crystal  case  method  remark  total energy difference, heaped or upright configuration minus flat-lying configuration [eV]
Co_5 on single-layer MoTe2  without surface reaction  r²SCAN+rVV10  this method missed its lab check; an atom lies within the surface; rests on an intact structure that is metastable against reacting with the surface; the flat form isn't level  -1.12
a 3-atom Co cluster on TiN(111), with a full layer of O in the places of the next N, and H on one O in three  unreacted with the surface  r²SCAN+rVV10  this method missed its lab check; rests on an intact structure that is metastable against reacting with the surface; an idealized termination  -0.53